Task: estimate the r²SCAN+U result for the cesium cobalt oxide Cs3Co2O5 (space group #12).
Answer: density 4.76 g/cm³ and energy above competing phases 1 meV/atom

Q: What does r²SCAN+U give for ZnMnTiO4 (space group Imma)?
A: The density is 4.92 g/cm³.